Calculated properties

formula & space group & case & method & K$_{0}$ [GPa] \\
\hline
Hf7 Ni1 Pd9 Sc1 Sn8 & R3m, rhombohedral & - & r2SCAN & 134 \\
FeAl3N4 & P-42m & - & r2SCAN & 200 \\
Cu3 O12 Re4 & Im-3, cubic & - & r2SCAN+U & 243 \\
YMn2Si2 & I4/mmm & - & r2SCAN & 128 \\
WSi & P-6m2 & - & r2SCAN & 230 \\
La1 Ni1 Sb1 & P6$_{3}$/mmc, hexagonal & - & r2SCAN & 88 \\
Be3 Co1 O1 & P-4m2, tetragonal & nonmagnetic calculation & r2SCAN & 172 \\
Co2 La1 Ni3 & Pmma, orthorhombic & - & r2SCAN & 122 \\
CrO3 & Ama2 & - & r2SCAN+U+rVV10 & 23 \\
H4 Mn1 N2 & P4$_{2}$/nmc, tetragonal & - & r2SCAN+U+rVV10 & 26 \\
Ba2CrRuO6 & R-3m & - & r2SCAN & 116 \\
Fe6 La4 O15 & Cm, monoclinic & - & r2SCAN & 113 \\
Ag2 Hg2 P4 Sr3 & P-3m1, trigonal & - & r2SCAN+rVV10 & 63 \\
Fe11 Ni9 Si12 & Amm2, orthorhombic & - & r2SCAN & 192 \\
Cu20 Fe2 O13 & C2, monoclinic & - & r2SCAN+U & 86 \\
As4 Ba2 Fe3 Ir1 & Ibam, orthorhombic & - & r2SCAN & 68 \\